| Compound | Symmetry | Case | Theory | Remark | Result |
|---|---|---|---|---|---|
| ordered Sr$_{0.5}$Ca$_{0.5}$F | R$\bar{3}$m, no. 166 | - | vdW-DF-cx | doubtful: it includes the strain energy of another functional's geometry | formation energy -2.96 eV/atom |
| SrCuO$_{2}$ | Cmcm, no. 63 | Rb atom occupying a Sr lattice site (Rb$_\text{Sr}$), 1 of 8 replaced | HSE | - | substitution energy 3.46 eV |
| Mn$_{3}$FeNi$_{12}$ | Cmmm, no. 65 | neutral Fe antisite on the Mn site (Fe$_\text{Mn}$) (site 2 of 2), relative to the pure elements, supercell of 32 atoms | r²SCAN | - | formation energy 0.23 eV |
| BaAlSnH | - | slab cut parallel to the (11$\bar{2}$0) plane, ~11 Å thick, indexed on the ordered crystal's axes, outermost H replaced by Cl | HSE | - | ionization energy 4.35 eV |
| La2InGaO6 | P21/c | - | HSE | - | energy of mixing from LaInO3 and LaGaO3 in the Pnma structure 15.76 meV/atom |
| ScHf$_{2}$NbO$_{8}$ | I$\bar{4}$, no. 82 | neutral Sc antisite on the Hf site (Sc$_\text{Hf}$) (8-fold site), simulation box of 24 atoms | r²SCAN | - | mean outward shift of the defect site's first shell of neighbours 0.040 Å; largest shift of a host atom 0.075 Å |
| MgRhGa | P31m, no. 157 | Sn atom occupying a Mg lattice site (Sn$_\text{Mg}$), 1 of 9 replaced | r²SCAN | - | substitution energy 0.37 eV |
| Y$_{2}$ScCu$_{3}$ | P4/mmm, no. 123 | - | MACE-MPA-0 (machine-learned potential) | without LO-TO splitting | highest zone-center phonon frequency 169 cm-1 |